{"compound": "AgCNS", "space_group": "Pnnm", "system": "+1.5% equibiaxial strain in (001)", "method": "MACE-MPA-0 (machine-learned potential)", "lowest optical phonon at the zone centre (negative if imaginary) [cm⁻¹]": 16.83}
{"compound": "CdSbP", "space_group": "C2", "system": "+1% strain applied along the [100] axis", "method": "B3LYP", "lowest optical phonon at the zone centre (negative if imaginary) [cm⁻¹]": 47.77}